Relaxed structures from a DFT study of Ge on P's site at the P core of the 90° Shockley partial in InP (F-43m)

They can include metastable forms and reference structures, such as a clean host or a free molecule. Learned potentials proposed many of the starting structures, and made any amorphous part.

The defect in the dipole's cell (GeIn288P287, charge +1, net moment 2 μB), relaxed in r2SCAN:
576
Lattice="20.4103 -20.5032 0.021 22.9027 20.5032 -0.0398 0 0 16.707" pbc="T T T"
P 11.419 -10.675 0.019
P 21.138 -7.265 0.005
P 28.299 -7.268 0.005
In 8.951 -6.396 0.013
In 23.548 -6.398 0.003
In 30.7 -6.432 0.028
P 30.786 -3.885 0.015
P 37.69 -3.925 -0.008
P 8.859 -3.832 0.011
P 23.693 -3.839 0
In 18.926 -2.989 0.002
In 26.103 -2.957 -0.007
P 3.579 -0.443 0.022
P 19.321 -0.45 0.003
In 8.176 0.442 0.04
P 36.868 2.923 -0.014
P 22.062 2.985 -0.006
P 15.006 3.105 -0.008
In 17.387 3.907 0.001
In 24.487 3.86 -0.01
P 17.443 6.445 0.008
P 24.596 6.416 -0.005
P 31.88 6.368 0.032
In 34.307 7.24 -0.01
In 19.837 7.286 -0.002
In 27.02 7.257 -0.001
P 12.652 9.805 -0.011
P 19.842 9.834 0.004
P 27.052 9.821 -0.008
In 15.049 10.639 0.035
In 22.238 10.694 -0.01
In 29.47 10.673 0.003
P 29.439 13.24 -0.019
P 22.185 13.251 -0.018
In 17.389 14.037 -0.008
In 24.587 14.1 -0.025
In 31.879 3.784 0.098
P 15.007 13.177 0.088
In 14.551 0.597 0.203
In 33.187 -3.062 0.261
Ge 33.904 -0.606 0.916
In 12.049 0.635 1.435
P 36.119 -0.625 1.789
P 12.746 -3.718 1.946
In 12.671 -6.31 2.037
P 30.014 -0.484 2.038
In 25.379 0.442 1.991
In 40.86 0.44 2.026
P 11.435 3.064 2.009
In 6.752 3.904 2.031
In 13.8 3.969 2.047
In 9.064 7.304 2.037
In 23.226 17.509 2.042
P 22.873 20.059 2.026
P 17.626 -17.513 2.08
In 20.031 -16.652 2.085
P 19.914 -14.098 2.088
P 27.089 -14.06 2.074
In 15.024 -13.276 2.093
In 22.315 -13.239 2.087
P 15.036 -10.691 2.091
P 22.286 -10.685 2.088
P 29.45 -10.667 2.082
In 31.863 -9.885 2.093
In 10.215 -9.782 2.111
In 17.462 -9.83 2.093
In 24.684 -9.819 2.089
P 31.851 -7.356 2.097
P 17.516 -7.261 2.1
P 24.72 -7.267 2.089
P 10.233 -7.191 2.098
In 19.944 -6.408 2.094
In 27.12 -6.414 2.087
P 27.225 -3.861 2.08
P 5.22 -3.829 2.098
P 20.094 -3.847 2.1
In 36.526 -3.13 2.109
In 7.642 -2.96 2.132
In 22.522 -2.971 2.083
In 29.625 -3.024 2.085
In 15.278 -2.945 2.066
P 15.853 -0.446 2.147
P 22.928 -0.43 2.06
In 4.763 0.436 2.112
In 18.244 0.428 2.126
P 4.399 2.978 2.069
P 18.498 2.98 2.091
P 25.705 2.989 2.064
In 35.522 3.697 2.078
In 28.169 3.815 2.072
In 20.898 3.853 2.088
P 35.508 6.307 2.065
P 21.002 6.408 2.088
P 28.242 6.386 2.08
P 13.847 6.492 2.086
In 30.676 7.234 2.127
In 16.257 7.276 2.097
In 23.405 7.276 2.085
P 16.25 9.813 2.118
P 23.434 9.836 2.081
P 30.703 9.819 2.092
In 18.641 10.671 2.093
In 25.845 10.689 2.078
P 18.587 13.219 2.09
P 25.809 13.253 2.067
In 20.971 14.09 2.073
In 28.223 14.109 2.071
P 20.842 16.644 2.051
In 34.235 -6.53 2.232
P 7.226 -0.409 2.222
P 33.009 2.905 2.251
P 34.174 -4.012 2.396
In 32.347 0.398 2.7
P 12.187 -0.402 3.853
In 37.122 0.413 3.97
In 11.605 -2.908 4.095
P 26.408 -0.439 4.144
P 39.61 -0.436 4.067
In 1.14 0.435 4.143
In 28.796 0.428 4.059
P 14.909 2.982 4.125
P 36.856 2.962 4.143
P 7.917 3.126 4.147
In 39.285 3.833 4.123
In 10.303 3.977 4.101
P 10.264 6.502 4.125
P 24.442 16.644 4.135
In 19.645 17.526 4.133
P 21.233 -17.519 4.174
In 23.621 -16.649 4.176
P 16.278 -14.107 4.175
P 23.508 -14.101 4.177
In 18.694 -13.25 4.175
In 25.896 -13.238 4.173
P 11.421 -10.688 4.192
P 18.677 -10.689 4.177
P 25.857 -10.693 4.177
In 28.251 -9.854 4.172
In 13.833 -9.78 4.17
In 21.089 -9.832 4.177
P 21.138 -7.274 4.178
P 28.251 -7.319 4.177
P 13.861 -7.189 4.153
In 30.665 -6.574 4.185
In 16.313 -6.376 4.185
In 23.544 -6.405 4.175
In 9.025 -6.279 4.189
P 30.637 -4.056 4.164
P 37.716 -3.912 4.208
P 16.428 -3.81 4.195
P 23.68 -3.85 4.172
P 9.054 -3.666 4.188
In 3.939 -3.004 4.176
In 18.899 -2.974 4.183
In 26.088 -2.986 4.164
P 3.554 -0.456 4.16
P 19.338 -0.439 4.241
In 14.644 0.424 4.205
In 21.777 0.435 4.179
P 29.349 2.948 4.191
P 22.081 2.984 4.169
In 17.313 3.836 4.169
In 24.504 3.852 4.156
P 17.406 6.39 4.185
P 24.613 6.415 4.165
P 31.872 6.366 4.246
In 34.309 7.224 4.156
In 12.665 7.309 4.174
In 19.806 7.252 4.175
In 27.034 7.272 4.164
P 12.647 9.838 4.179
P 19.828 9.805 4.177
P 27.076 9.843 4.162
In 15.06 10.619 4.217
In 22.224 10.676 4.169
In 29.497 10.718 4.171
P 22.175 13.233 4.16
P 29.502 13.303 4.153
In 17.401 14.044 4.192
In 24.575 14.087 4.153
In 8.271 0.621 4.318
In 31.847 3.785 4.327
P 15.036 13.148 4.271
In 32.931 -3.11 4.461
P 32.21 -0.631 5.16
In 10.966 0.633 5.799
P 30.134 -0.631 5.977
P 36.133 -0.494 6.124
In 40.841 0.434 6.147
In 29.579 -3.128 6.244
P 4.397 2.99 6.244
P 11.429 3.09 6.194
In 13.849 3.882 6.236
In 28.123 3.853 6.247
P 13.837 6.427 6.247
P 35.557 6.398 6.249
In 9.069 7.304 6.224
In 25.845 10.677 6.249
P 25.805 13.24 6.238
In 20.976 14.092 6.248
In 28.217 14.094 6.235
P 20.844 16.65 6.224
In 23.228 17.517 6.223
P 22.876 20.07 6.189
P 17.608 -17.517 6.257
In 20.02 -16.659 6.262
P 19.905 -14.103 6.267
P 27.091 -14.057 6.271
In 15.069 -13.23 6.264
In 22.308 -13.247 6.268
P 15.052 -10.659 6.256
P 22.279 -10.691 6.269
P 29.454 -10.662 6.262
In 31.86 -9.856 6.29
In 10.216 -9.787 6.278
In 17.478 -9.821 6.264
In 24.676 -9.827 6.264
P 17.528 -7.259 6.26
P 24.707 -7.277 6.267
P 31.849 -7.323 6.298
P 10.231 -7.194 6.276
In 19.953 -6.408 6.265
In 27.108 -6.445 6.268
In 12.668 -6.317 6.261
P 20.098 -3.852 6.262
P 27.183 -3.896 6.267
P 5.21 -3.847 6.255
P 12.736 -3.722 6.262
In 7.628 -2.971 6.255
In 22.524 -2.98 6.263
In 36.509 -3.041 6.268
In 15.245 -2.922 6.301
P 7.067 -0.45 6.294
P 22.919 -0.439 6.274
In 4.665 0.442 6.252
In 18.096 0.432 6.307
In 25.329 0.46 6.26
P 18.477 2.973 6.259
P 25.679 3.002 6.259
In 20.89 3.84 6.252
In 35.644 3.833 6.268
In 6.758 3.906 6.265
P 20.998 6.399 6.26
P 28.227 6.414 6.264
In 16.24 7.253 6.277
In 23.404 7.265 6.251
In 30.658 7.266 6.307
P 16.247 9.795 6.303
P 23.434 9.825 6.254
P 30.696 9.841 6.269
In 18.641 10.649 6.268
P 18.6 13.196 6.269
In 34.243 -6.512 6.363
P 15.617 -0.378 6.41
P 33.222 2.94 6.421
P 34.189 -3.972 6.472
In 33.842 0.456 6.815
P 10.538 -0.469 8.068
In 29.107 0.434 8.201
In 37.363 0.397 8.162
P 21.233 -17.521 8.349
In 28.28 -9.806 8.35
P 13.889 -7.23 8.331
P 37.696 -3.925 8.348
P 16.474 -3.845 8.349
In 11.282 -2.95 8.264
In 26.097 -2.958 8.348
P 39.759 -0.454 8.273
P 26.616 -0.43 8.27
In 1.141 0.43 8.334
In 21.734 0.439 8.342
P 36.882 2.932 8.342
P 7.941 3 8.326
P 22.059 2.985 8.348
P 29.384 2.976 8.313
P 15.006 3.104 8.345
In 39.293 3.848 8.319
In 10.286 3.948 8.297
In 24.481 3.862 8.344
P 24.592 6.418 8.349
P 10.258 6.477 8.307
In 34.306 7.237 8.341
In 12.666 7.276 8.333
P 12.653 9.809 8.342
P 27.05 9.824 8.345
In 22.241 10.692 8.343
P 22.189 13.249 8.337
P 29.438 13.244 8.334
In 17.396 14.034 8.348
In 24.59 14.099 8.329
P 24.465 16.659 8.31
In 19.642 17.493 8.317
In 23.621 -16.651 8.355
P 16.28 -14.094 8.358
P 23.518 -14.097 8.354
In 18.697 -13.24 8.358
In 25.898 -13.198 8.35
P 11.417 -10.678 8.372
P 18.675 -10.679 8.357
P 25.879 -10.653 8.353
In 13.84 -9.808 8.351
In 21.088 -9.824 8.357
P 21.137 -7.264 8.359
P 28.307 -7.257 8.358
In 8.951 -6.395 8.366
In 16.332 -6.403 8.352
In 23.547 -6.399 8.357
In 30.71 -6.42 8.378
P 30.786 -3.859 8.366
P 8.86 -3.831 8.364
P 23.689 -3.839 8.355
In 3.969 -2.991 8.352
In 18.924 -2.99 8.356
P 19.317 -0.451 8.358
P 3.586 -0.442 8.377
In 8.178 0.444 8.393
In 17.388 3.903 8.354
P 17.445 6.441 8.361
P 31.879 6.356 8.386
In 19.839 7.283 8.351
In 27.015 7.261 8.353
P 19.846 9.831 8.359
In 15.05 10.643 8.386
In 29.467 10.679 8.356
P 15.009 13.186 8.439
In 31.868 3.772 8.455
In 33.194 -3.079 8.634
In 14.552 0.596 8.556
P 33.942 -0.609 9.255
In 12.049 0.636 9.789
P 36.016 -0.627 10.095
P 12.746 -3.719 10.3
P 17.634 -17.508 10.435
In 20.039 -16.648 10.439
P 19.917 -14.095 10.441
P 27.091 -14.058 10.428
In 15.026 -13.274 10.448
In 22.317 -13.237 10.44
P 15.035 -10.69 10.445
P 22.288 -10.682 10.441
P 29.452 -10.664 10.436
In 31.865 -9.882 10.446
In 17.462 -9.83 10.447
In 24.686 -9.817 10.442
P 31.849 -7.351 10.45
P 24.723 -7.264 10.442
In 19.944 -6.408 10.449
In 27.123 -6.413 10.441
In 12.671 -6.31 10.39
P 27.227 -3.859 10.432
In 22.52 -2.971 10.44
In 15.278 -2.946 10.42
P 30.042 -0.494 10.361
P 22.924 -0.429 10.418
In 25.371 0.445 10.354
In 40.868 0.446 10.379
P 4.401 2.98 10.423
P 18.497 2.979 10.446
P 25.699 2.992 10.418
P 11.435 3.065 10.361
In 35.542 3.707 10.43
In 28.159 3.82 10.427
In 6.754 3.906 10.385
In 20.897 3.853 10.444
In 13.8 3.969 10.4
P 35.507 6.31 10.418
P 21.001 6.408 10.443
P 28.238 6.39 10.433
P 13.848 6.493 10.438
In 9.066 7.307 10.391
In 16.258 7.274 10.448
In 23.404 7.277 10.44
P 23.435 9.836 10.436
P 30.701 9.823 10.441
In 18.643 10.67 10.447
In 25.845 10.69 10.433
P 18.59 13.219 10.446
P 25.811 13.253 10.422
In 20.975 14.088 10.426
In 28.223 14.11 10.425
P 20.846 16.643 10.407
In 23.23 17.509 10.396
P 22.876 20.06 10.378
In 10.215 -9.782 10.464
P 17.516 -7.261 10.454
P 10.233 -7.19 10.451
P 5.222 -3.828 10.452
P 20.093 -3.847 10.455
In 36.518 -3.14 10.455
In 7.644 -2.96 10.486
In 29.627 -3.034 10.451
P 15.852 -0.447 10.501
In 4.769 0.438 10.466
In 18.243 0.427 10.482
In 30.671 7.24 10.473
P 16.252 9.812 10.465
In 34.231 -6.526 10.576
P 7.231 -0.408 10.575
P 33.028 2.883 10.592
P 34.167 -3.993 10.76
In 32.352 0.409 11.009
P 12.187 -0.402 12.208
In 11.605 -2.908 12.449
P 39.593 -0.437 12.396
In 28.831 0.424 12.402
In 37.098 0.414 12.356
P 21.235 -17.519 12.529
In 23.623 -16.648 12.53
P 16.278 -14.106 12.529
P 23.509 -14.1 12.53
In 18.695 -13.249 12.528
In 25.897 -13.237 12.527
P 11.421 -10.685 12.544
P 18.678 -10.688 12.53
P 25.858 -10.692 12.53
In 28.251 -9.853 12.527
In 13.833 -9.778 12.524
In 21.09 -9.831 12.53
P 21.14 -7.273 12.531
P 28.252 -7.318 12.532
P 13.862 -7.188 12.507
In 30.667 -6.578 12.545
In 16.313 -6.376 12.539
In 23.547 -6.403 12.529
In 9.025 -6.279 12.542
P 30.648 -4.059 12.522
P 16.428 -3.809 12.549
P 23.686 -3.847 12.525
P 9.054 -3.666 12.542
In 3.94 -3.004 12.53
In 18.899 -2.973 12.538
In 26.094 -2.983 12.521
P 3.558 -0.456 12.512
P 26.436 -0.436 12.49
In 1.146 0.436 12.494
In 21.776 0.435 12.537
P 29.353 2.949 12.534
P 14.909 2.983 12.478
P 22.08 2.984 12.524
P 36.856 2.963 12.496
P 7.917 3.127 12.501
In 17.313 3.837 12.524
In 39.288 3.833 12.477
In 24.502 3.854 12.512
In 10.304 3.976 12.454
P 17.406 6.391 12.538
P 24.612 6.416 12.52
P 10.264 6.502 12.478
In 34.309 7.227 12.513
In 12.666 7.308 12.526
In 19.805 7.252 12.53
In 27.034 7.273 12.519
P 12.646 9.838 12.531
P 19.828 9.806 12.531
P 27.076 9.844 12.516
In 22.224 10.676 12.524
In 29.497 10.718 12.524
P 22.176 13.233 12.515
P 29.503 13.303 12.507
In 17.398 14.052 12.54
In 24.576 14.087 12.507
P 24.444 16.644 12.489
In 19.64 17.526 12.483
P 37.706 -3.9 12.559
P 19.338 -0.438 12.597
In 14.643 0.425 12.559
P 31.872 6.37 12.581
In 15.061 10.617 12.561
P 15.036 13.147 12.608
In 8.27 0.621 12.673
In 31.847 3.793 12.666
In 32.937 -3.109 12.851
P 32.27 -0.614 13.478
In 10.966 0.632 14.155
P 30.187 -0.632 14.305
P 36.104 -0.496 14.477
In 40.837 0.434 14.487
P 11.429 3.09 14.548
P 22.873 20.069 14.531
P 17.605 -17.518 14.61
In 20.016 -16.66 14.615
P 19.904 -14.103 14.621
P 27.089 -14.06 14.625
In 15.071 -13.226 14.619
In 22.307 -13.247 14.621
P 15.054 -10.655 14.609
P 22.279 -10.691 14.622
P 29.45 -10.669 14.616
In 31.856 -9.866 14.644
In 10.217 -9.786 14.632
In 17.48 -9.819 14.618
In 24.677 -9.826 14.617
P 17.53 -7.257 14.614
P 24.709 -7.275 14.62
P 10.232 -7.194 14.629
In 19.955 -6.407 14.619
In 27.112 -6.44 14.624
In 12.669 -6.316 14.616
P 20.102 -3.851 14.616
P 27.195 -3.89 14.619
P 5.21 -3.849 14.61
P 12.736 -3.721 14.616
In 29.598 -3.128 14.607
In 7.627 -2.972 14.609
In 22.528 -2.978 14.616
In 36.489 -3.036 14.626
P 7.065 -0.451 14.648
P 22.932 -0.438 14.624
In 4.663 0.44 14.607
In 25.348 0.456 14.608
P 4.395 2.988 14.598
P 18.477 2.975 14.613
P 25.684 3.001 14.61
In 20.89 3.841 14.607
In 28.131 3.847 14.6
In 35.633 3.839 14.623
In 6.756 3.904 14.619
In 13.849 3.883 14.59
P 13.836 6.428 14.601
P 20.998 6.4 14.614
P 28.231 6.41 14.614
P 35.56 6.405 14.602
In 9.066 7.299 14.577
In 16.239 7.257 14.629
In 23.404 7.265 14.607
P 23.433 9.826 14.609
P 30.698 9.838 14.619
In 18.638 10.654 14.619
In 25.845 10.676 14.604
P 18.594 13.201 14.618
P 25.804 13.24 14.593
In 20.972 14.094 14.599
In 28.217 14.092 14.59
P 20.839 16.651 14.575
In 23.223 17.517 14.573
P 31.845 -7.336 14.655
In 34.243 -6.539 14.71
In 15.245 -2.922 14.655
In 18.095 0.434 14.662
P 33.203 2.982 14.74
In 30.662 7.262 14.656
P 16.244 9.798 14.653
P 34.191 -4.018 14.827
P 15.617 -0.377 14.764
In 33.813 0.513 15.224
P 10.537 -0.47 16.423
In 37.366 0.379 16.517
In 11.281 -2.951 16.618
P 39.773 -0.452 16.612
P 26.637 -0.431 16.617
In 29.142 0.432 16.556
P 21.229 -17.524 16.702
In 23.617 -16.654 16.708
P 16.279 -14.098 16.711
P 23.514 -14.1 16.707
In 18.695 -13.243 16.711
In 25.894 -13.202 16.704
P 18.675 -10.68 16.711
P 25.874 -10.658 16.706
In 13.841 -9.806 16.705
In 21.088 -9.824 16.71
In 28.274 -9.814 16.703
P 13.891 -7.228 16.684
In 16.333 -6.402 16.705
P 16.476 -3.843 16.702
In 3.965 -2.992 16.705
In 1.132 0.427 16.685
In 21.74 0.439 16.691
P 7.94 2.998 16.68
P 29.395 2.977 16.663
In 39.275 3.841 16.672
In 10.285 3.946 16.652
P 10.257 6.474 16.661
In 12.664 7.274 16.687
P 24.461 16.659 16.662
In 19.633 17.496 16.667
